First-principles data

crystal  symmetry  functional  density of states within about 0.4 eV of the Fermi level [states/eV per atom]
Ti4Ni4GeSi3  Pm  DFT-LDA  0.536
W3TiS7Te  P3m1  DFT-LDA  0.161